At the r2SCAN level, Mg3MoN4 (space group Fmm2) shows a high-frequency dielectric constant ε∞ (r2SCAN) of 7.60.